Relaxed structures from a DFT study of interstitial S at the 90° Shockley partial in Si (Fd-3m)

They can include metastable forms and reference structures, such as a clean host or a free molecule. Learned potentials proposed many of the starting structures, and made any amorphous part.

The defect in the dipole's cell (SSi576), relaxed in r2SCAN:
577
Lattice="18.8433 -18.9121 -0.0004 21.0148 18.9121 -0.0003 0 0 15.3992" pbc="T T T"
Si 23.085 -12.989 0.048
Si 18.674 -12.2 0.045
Si 25.257 -12.154 0.037
Si 11.927 -9.845 0.032
Si 18.64 -9.84 -0.002
Si 14.168 -9.047 0.001
Si 7.469 -6.633 0.044
Si 9.705 -5.782 0.046
Si 30.706 3.395 0.028
Si 30.708 5.813 0.031
Si 28.478 9.889 0.011
Si 15.171 12.167 0.049
Si 21.755 12.212 0.043
Si 23.969 13.002 0.049
Si 21.015 -16.15 0.113
Si 16.562 -15.349 0.106
Si 16.459 -12.989 0.055
Si 9.697 -3.367 0.069
Si 5.069 -2.745 0.114
Si 35.365 2.758 0.122
Si 8.648 2.899 0.131
Si 4.346 3.571 0.108
Si 32.945 6.668 0.05
Si 17.344 13 0.052
Si 17.244 15.353 0.118
Si 23.874 15.361 0.1
Si 19.421 16.161 0.116
Si 31.782 -2.883 0.155
Si 37.952 -0.394 0.212
Si 2.486 0.404 0.207
Si 4.743 -0.39 0.269
Si 35.696 0.403 0.284
Si 9.092 0.621 0.535
Si 31.34 -0.604 0.578
Si 29.057 -0.608 1.42
Si 11.361 0.629 1.422
Si 15.742 -0.396 1.684
Si 22.406 -0.39 1.739
Si 18.004 0.392 1.744
Si 24.665 0.402 1.675
Si 24.854 2.757 1.747
Si 27.09 3.53 1.667
Si 26.373 -5.919 1.84
Si 26.438 -3.58 1.799
Si 13.149 -3.472 1.821
Si 19.898 -3.542 1.819
Si 28.653 -2.891 1.79
Si 15.449 -2.742 1.814
Si 22.132 -2.737 1.806
Si 18.277 2.742 1.806
Si 11.775 2.91 1.782
Si 20.51 3.549 1.812
Si 13.988 3.595 1.797
Si 14.051 5.934 1.838
Si 27.296 5.897 1.837
Si 15.295 -9.836 1.931
Si 21.949 -9.841 1.917
Si 28.521 -9.794 1.862
Si 17.527 -9.054 1.918
Si 24.145 -9.033 1.905
Si 30.741 -6.783 1.863
Si 17.559 -6.691 1.873
Si 24.167 -6.69 1.861
Si 13.085 -5.852 1.878
Si 19.792 -5.901 1.862
Si 31.958 2.675 1.941
Si 20.623 5.908 1.857
Si 16.257 6.7 1.861
Si 22.854 6.704 1.862
Si 29.555 6.692 1.907
Si 9.686 6.802 1.858
Si 16.281 9.043 1.907
Si 22.894 9.066 1.912
Si 29.588 9.078 1.931
Si 11.905 9.812 1.864
Si 18.479 9.847 1.914
Si 25.124 9.855 1.922
Si 17.704 -16.144 2.036
Si 19.899 -15.348 2.028
Si 13.093 -13.01 1.98
Si 19.788 -12.992 1.976
Si 15.321 -12.206 1.972
Si 21.985 -12.196 1.965
Si 10.809 -9.02 1.955
Si 10.826 -6.616 1.959
Si 32.919 -5.979 1.979
Si 6.317 -5.882 1.984
Si 6.246 -3.511 2.026
Si 8.467 -2.647 2.031
Si 5.441 2.771 2.043
Si 34.179 3.532 2.025
Si 7.569 3.664 2.043
Si 7.509 5.995 1.968
Si 18.446 12.199 1.964
Si 25.105 12.224 1.968
Si 20.641 13.002 1.975
Si 20.54 15.357 2.028
Si 22.735 16.153 2.033
Si 32.857 -3.647 2.071
Si 34.986 -2.758 2.052
Si 1.416 -0.4 2.125
Si 39.023 0.408 2.129
Si 34.618 -0.406 2.228
Si 5.809 0.424 2.217
Si 8.088 -0.31 2.395
Si 32.34 0.347 2.436
Si 12.373 -0.304 3.416
Si 28.05 0.347 3.399
Si 28.171 2.738 3.536
Si 30.415 3.583 3.459
Si 25.761 -0.389 3.577
Si 14.667 0.405 3.584
Si 29.673 -3.724 3.742
Si 16.552 -3.539 3.745
Si 23.203 -3.526 3.735
Si 18.813 -2.751 3.741
Si 25.425 -2.733 3.712
Si 12.025 -2.646 3.739
Si 19.082 -0.401 3.675
Si 21.337 0.407 3.674
Si 14.993 2.748 3.713
Si 21.596 2.76 3.735
Si 17.214 3.537 3.735
Si 23.853 3.552 3.732
Si 10.772 3.759 3.732
Si 18.639 -9.842 3.848
Si 25.229 -9.818 3.834
Si 14.168 -9.045 3.85
Si 20.854 -9.048 3.836
Si 27.426 -9.04 3.789
Si 14.198 -6.665 3.807
Si 20.886 -6.689 3.792
Si 27.434 -6.718 3.769
Si 29.653 -6.033 3.773
Si 16.453 -5.901 3.793
Si 23.1 -5.883 3.78
Si 17.321 5.893 3.78
Si 23.96 5.914 3.782
Si 30.675 5.907 3.842
Si 10.778 6.064 3.77
Si 12.997 6.74 3.768
Si 19.535 6.697 3.788
Si 26.212 6.686 3.792
Si 13.002 9.059 3.79
Si 19.57 9.055 3.834
Si 26.249 9.065 3.842
Si 15.199 9.831 3.837
Si 21.784 9.851 3.844
Si 16.561 -15.356 3.95
Si 16.455 -12.994 3.903
Si 23.085 -12.988 3.896
Si 18.67 -12.203 3.894
Si 25.257 -12.153 3.886
Si 11.928 -9.844 3.881
Si 7.473 -6.653 3.904
Si 9.705 -5.786 3.898
Si 9.696 -3.37 3.919
Si 32.946 6.669 3.892
Si 28.49 9.86 3.882
Si 15.171 12.164 3.894
Si 21.755 12.211 3.893
Si 17.349 12.986 3.895
Si 23.969 13.001 3.9
Si 21.011 -16.15 3.962
Si 31.798 -2.845 4.01
Si 5.068 -2.745 3.964
Si 35.369 2.732 3.956
Si 8.647 2.898 3.979
Si 4.343 3.571 3.957
Si 17.258 15.334 3.952
Si 23.873 15.36 3.95
Si 19.428 16.156 3.964
Si 4.742 -0.39 4.118
Si 37.952 -0.399 4.06
Si 2.486 0.404 4.056
Si 35.691 0.376 4.139
Si 9.09 0.62 4.384
Si 31.377 -0.55 4.469
S 30.567 2.257 5.088
Si 29.08 -0.592 5.272
Si 11.36 0.628 5.271
Si 15.742 -0.397 5.534
Si 24.685 0.41 5.529
Si 26.435 -3.581 5.645
Si 28.644 -2.878 5.627
Si 22.421 -0.383 5.591
Si 18.005 0.393 5.594
Si 24.975 2.757 5.648
Si 11.774 2.91 5.631
Si 27.279 3.495 5.628
Si 13.987 3.596 5.646
Si 28.52 -9.796 5.711
Si 30.74 -6.786 5.708
Si 17.561 -6.69 5.722
Si 24.166 -6.691 5.71
Si 13.085 -5.854 5.728
Si 19.794 -5.899 5.712
Si 26.371 -5.919 5.687
Si 13.148 -3.474 5.671
Si 19.903 -3.54 5.669
Si 15.449 -2.742 5.663
Si 22.139 -2.732 5.657
Si 18.279 2.742 5.656
Si 20.513 3.549 5.665
Si 14.051 5.934 5.688
Si 20.626 5.908 5.708
Si 27.324 5.869 5.713
Si 16.257 6.7 5.71
Si 22.858 6.702 5.716
Si 9.685 6.8 5.706
Si 11.904 9.81 5.712
Si 13.085 -13.009 5.836
Si 19.787 -12.993 5.825
Si 15.318 -12.209 5.82
Si 21.984 -12.197 5.814
Si 15.295 -9.837 5.78
Si 21.948 -9.842 5.766
Si 17.527 -9.053 5.767
Si 10.813 -9.027 5.81
Si 24.143 -9.034 5.753
Si 10.826 -6.621 5.81
Si 32.921 -5.987 5.827
Si 6.317 -5.883 5.834
Si 7.507 5.994 5.816
Si 29.586 6.621 5.818
Si 16.281 9.043 5.756
Si 29.608 9.03 5.811
Si 22.895 9.064 5.763
Si 18.478 9.849 5.766
Si 25.126 9.851 5.774
Si 18.445 12.201 5.818
Si 25.105 12.221 5.819
Si 20.641 13 5.826
Si 17.699 -16.146 5.89
Si 19.895 -15.349 5.878
Si 32.869 -3.657 5.911
Si 6.245 -3.511 5.875
Si 35.03 -2.831 5.912
Si 8.466 -2.647 5.881
Si 5.44 2.77 5.892
Si 34.283 3.536 5.892
Si 7.567 3.663 5.891
Si 20.539 15.355 5.882
Si 22.734 16.153 5.884
Si 1.416 -0.399 5.974
Si 39.022 0.406 5.98
Si 34.719 -0.506 6.115
Si 5.808 0.424 6.066
Si 8.087 -0.31 6.244
Si 32.478 0.142 6.419
Si 32.258 2.478 6.377
Si 12.373 -0.305 7.265
Si 28.063 0.323 7.261
Si 25.765 -0.387 7.432
Si 14.666 0.405 7.433
Si 19.084 -0.4 7.524
Si 21.34 0.408 7.521
Si 27.421 -9.05 7.638
Si 20.887 -6.687 7.641
Si 27.423 -6.731 7.617
Si 29.641 -6.055 7.62
Si 16.455 -5.901 7.642
Si 23.102 -5.882 7.63
Si 29.639 -3.752 7.579
Si 16.553 -3.538 7.594
Si 23.207 -3.525 7.585
Si 18.815 -2.75 7.59
Si 25.43 -2.732 7.561
Si 12.025 -2.646 7.588
Si 14.992 2.748 7.562
Si 28.449 2.666 7.555
Si 21.605 2.76 7.582
Si 17.214 3.537 7.584
Si 23.867 3.549 7.579
Si 10.77 3.759 7.58
Si 17.32 5.893 7.629
Si 23.967 5.912 7.633
Si 10.777 6.064 7.619
Si 12.995 6.74 7.617
Si 19.535 6.697 7.638
Si 26.221 6.68 7.648
Si 13 9.06 7.639
Si 23.083 -12.991 7.746
Si 18.674 -12.199 7.744
Si 25.255 -12.157 7.735
Si 11.935 -9.844 7.734
Si 18.641 -9.839 7.698
Si 25.225 -9.824 7.683
Si 14.173 -9.045 7.702
Si 20.855 -9.046 7.685
Si 14.2 -6.665 7.657
Si 9.705 -5.787 7.747
Si 19.57 9.055 7.685
Si 26.252 9.06 7.694
Si 15.199 9.829 7.687
Si 21.784 9.851 7.694
Si 28.492 9.861 7.731
Si 15.174 12.16 7.745
Si 21.755 12.21 7.744
Si 23.969 13.001 7.75
Si 21.01 -16.151 7.812
Si 16.59 -15.346 7.823
Si 16.459 -12.987 7.756
Si 7.474 -6.653 7.752
Si 9.696 -3.37 7.769
Si 5.068 -2.745 7.813
Si 8.645 2.898 7.828
Si 4.342 3.569 7.806
Si 30.743 5.794 7.758
Si 32.961 6.67 7.763
Si 17.353 12.977 7.761
Si 17.266 15.321 7.836
Si 23.873 15.36 7.8
Si 19.431 16.155 7.821
Si 31.781 -2.952 7.873
Si 37.978 -0.398 7.927
Si 2.485 0.404 7.906
Si 35.408 2.75 7.851
Si 4.741 -0.39 7.968
Si 35.731 0.388 8.003
Si 30.788 3.39 7.961
Si 9.089 0.62 8.233
Si 31.347 -0.697 8.336
Si 29.054 -0.628 9.123
Si 11.358 0.628 9.12
Si 15.742 -0.397 9.382
Si 22.417 -0.384 9.44
Si 18.004 0.393 9.441
Si 24.679 0.408 9.377
Si 26.37 -5.925 9.538
Si 26.428 -3.588 9.496
Si 13.149 -3.473 9.521
Si 19.903 -3.54 9.518
Si 28.642 -2.907 9.484
Si 15.449 -2.742 9.513
Si 22.139 -2.733 9.506
Si 18.28 2.742 9.503
Si 24.976 2.754 9.495
Si 11.77 2.911 9.479
Si 20.515 3.549 9.509
Si 27.282 3.48 9.482
Si 13.983 3.596 9.493
Si 14.049 5.934 9.537
Si 15.297 -9.837 9.632
Si 21.948 -9.842 9.616
Si 28.519 -9.797 9.561
Si 17.529 -9.053 9.618
Si 24.143 -9.036 9.604
Si 30.739 -6.787 9.559
Si 17.561 -6.69 9.573
Si 24.164 -6.693 9.56
Si 13.085 -5.854 9.578
Si 19.794 -5.899 9.562
Si 20.626 5.908 9.556
Si 27.337 5.861 9.563
Si 16.254 6.701 9.559
Si 22.858 6.702 9.562
Si 9.685 6.799 9.557
Si 16.28 9.043 9.607
Si 22.895 9.065 9.612
Si 11.903 9.809 9.563
Si 18.478 9.844 9.619
Si 25.126 9.852 9.622
Si 19.909 -15.346 9.735
Si 13.1 -13.019 9.694
Si 19.789 -12.991 9.676
Si 15.325 -12.208 9.676
Si 21.986 -12.196 9.665
Si 10.814 -9.024 9.659
Si 10.828 -6.619 9.66
Si 32.927 -6.008 9.686
Si 6.317 -5.882 9.681
Si 6.246 -3.51 9.724
Si 8.467 -2.647 9.73
Si 5.44 2.771 9.742
Si 7.568 3.663 9.741
Si 7.507 5.994 9.666
Si 29.595 6.63 9.655
Si 29.609 9.036 9.656
Si 18.448 12.194 9.677
Si 25.106 12.222 9.667
Si 20.641 13.001 9.677
Si 20.543 15.356 9.735
Si 22.737 16.153 9.736
Si 17.719 -16.144 9.753
Si 32.871 -3.685 9.78
Si 34.992 -2.773 9.754
Si 1.427 -0.399 9.831
Si 39.04 0.409 9.841
Si 34.203 3.52 9.755
Si 34.636 -0.423 9.941
Si 5.808 0.425 9.916
Si 31.985 2.656 9.87
Si 8.087 -0.309 10.093
Si 32.353 0.304 10.154
Si 12.372 -0.304 11.114
Si 28.05 0.312 11.115
Si 25.753 -0.394 11.279
Si 14.665 0.404 11.282
Si 29.65 -3.747 11.438
Si 16.552 -3.539 11.444
Si 23.203 -3.528 11.436
Si 18.814 -2.751 11.439
Si 25.425 -2.738 11.413
Si 12.025 -2.646 11.437
Si 19.08 -0.401 11.372
Si 21.335 0.408 11.369
Si 14.986 2.748 11.408
Si 28.391 2.658 11.415
Si 21.6 2.759 11.428
Si 17.205 3.538 11.426
Si 23.862 3.55 11.421
Si 10.771 3.759 11.431
Si 18.641 -9.84 11.548
Si 25.227 -9.822 11.534
Si 20.855 -9.047 11.536
Si 27.423 -9.047 11.489
Si 14.198 -6.667 11.507
Si 20.886 -6.688 11.492
Si 27.427 -6.728 11.468
Si 29.647 -6.052 11.473
Si 16.453 -5.902 11.492
Si 23.101 -5.885 11.48
Si 17.317 5.893 11.478
Si 23.966 5.913 11.48
Si 10.777 6.064 11.47
Si 12.996 6.74 11.468
Si 19.531 6.697 11.485
Si 26.22 6.682 11.489
Si 13.001 9.06 11.49
Si 19.569 9.053 11.536
Si 26.251 9.063 11.54
Si 15.201 9.823 11.542
Si 21.781 9.854 11.54
Si 16.462 -12.989 11.608
Si 23.085 -12.989 11.597
Si 18.676 -12.2 11.596
Si 25.257 -12.155 11.586
Si 11.93 -9.848 11.583
Si 14.169 -9.048 11.551
Si 7.473 -6.649 11.599
Si 9.705 -5.785 11.596
Si 9.696 -3.369 11.618
Si 30.716 5.799 11.599
Si 32.948 6.664 11.606
Si 28.49 9.865 11.575
Si 15.176 12.153 11.604
Si 21.754 12.213 11.593
Si 17.345 12.996 11.604
Si 23.968 13.005 11.597
Si 21.019 -16.15 11.666
Si 16.571 -15.348 11.664
Si 31.779 -2.898 11.704
Si 5.069 -2.742 11.662
Si 35.379 2.754 11.686
Si 8.646 2.899 11.679
Si 30.716 3.383 11.684
Si 4.348 3.571 11.659
Si 17.247 15.349 11.67
Si 23.874 15.363 11.65
Si 19.423 16.158 11.667
Si 4.746 -0.387 11.82
Si 37.956 -0.396 11.765
Si 2.493 0.406 11.761
Si 35.699 0.396 11.839
Si 31.342 -0.621 12.129
Si 9.09 0.621 12.083
Si 29.06 -0.617 12.974
Si 11.36 0.629 12.97
Si 15.74 -0.397 13.231
Si 24.671 0.405 13.226
Si 26.433 -3.584 13.348
Si 28.648 -2.899 13.336
Si 22.41 -0.386 13.289
Si 18.001 0.392 13.29
Si 18.263 2.742 13.345
Si 24.952 2.753 13.342
Si 11.773 2.911 13.33
Si 27.253 3.489 13.332
Si 13.987 3.596 13.345
Si 20.49 3.55 13.344
Si 28.521 -9.795 13.412
Si 30.74 -6.786 13.412
Si 17.56 -6.691 13.422
Si 24.166 -6.691 13.411
Si 13.085 -5.853 13.427
Si 19.793 -5.9 13.412
Si 26.372 -5.922 13.389
Si 13.148 -3.473 13.37
Si 19.9 -3.541 13.369
Si 15.448 -2.742 13.362
Si 22.136 -2.735 13.357
Si 14.05 5.934 13.388
Si 20.62 5.908 13.402
Si 27.327 5.871 13.41
Si 16.257 6.698 13.411
Si 22.85 6.708 13.404
Si 9.686 6.801 13.407
Si 11.905 9.81 13.414
Si 13.092 -13.017 13.537
Si 19.79 -12.992 13.527
Si 15.319 -12.209 13.524
Si 21.987 -12.196 13.515
Si 15.295 -9.838 13.481
Si 21.949 -9.842 13.466
Si 17.527 -9.054 13.468
Si 10.812 -9.021 13.507
Si 24.144 -9.035 13.454
Si 10.827 -6.617 13.509
Si 32.92 -5.986 13.529
Si 6.314 -5.872 13.525
Si 7.508 5.995 13.517
Si 29.585 6.644 13.498
Si 16.282 9.04 13.461
Si 29.603 9.047 13.501
Si 22.891 9.07 13.457
Si 18.477 9.851 13.466
Si 25.12 9.862 13.462
Si 18.443 12.205 13.521
Si 25.104 12.229 13.513
Si 20.64 13.003 13.526
Si 17.708 -16.143 13.594
Si 19.902 -15.347 13.581
Si 32.86 -3.655 13.616
Si 6.246 -3.504 13.571
Si 34.988 -2.76 13.603
Si 8.468 -2.645 13.58
Si 31.955 2.654 13.593
Si 5.444 2.771 13.594
Si 34.18 3.522 13.585
Si 7.571 3.664 13.593
Si 20.537 15.358 13.582
Si 22.734 16.154 13.584
Si 1.418 -0.399 13.676
Si 39.026 0.409 13.682
Si 34.624 -0.412 13.786
Si 5.811 0.424 13.769
Si 8.09 -0.308 13.945
Si 32.34 0.319 13.983
Si 12.373 -0.303 14.965
Si 28.039 0.317 14.96
Si 25.747 -0.395 15.127
Si 14.667 0.405 15.133
Si 19.076 -0.403 15.222
Si 21.329 0.405 15.218
Si 28.363 2.665 15.247
Si 23.794 3.559 15.238
Si 27.424 -9.045 15.339
Si 20.886 -6.689 15.342
Si 27.429 -6.724 15.319
Si 29.648 -6.046 15.324
Si 16.452 -5.902 15.342
Si 23.101 -5.885 15.33
Si 29.655 -3.74 15.29
Si 16.55 -3.54 15.293
Si 23.203 -3.529 15.286
Si 18.81 -2.753 15.289
Si 25.426 -2.739 15.264
Si 12.025 -2.645 15.288
Si 14.992 2.748 15.262
Si 21.557 2.76 15.261
Si 17.214 3.536 15.283
Si 10.773 3.759 15.282
Si 17.321 5.891 15.33
Si 23.948 5.92 15.322
Si 10.779 6.064 15.32
Si 12.997 6.741 15.318
Si 19.534 6.696 15.335
Si 26.198 6.706 15.322
Si 13.002 9.061 15.341
Si 25.228 -9.821 15.384
Si 20.855 -9.047 15.386
Si 14.197 -6.666 15.357
Si 19.571 9.053 15.383
Si 26.24 9.081 15.38
Si 15.199 9.833 15.389
Si 21.783 9.852 15.392
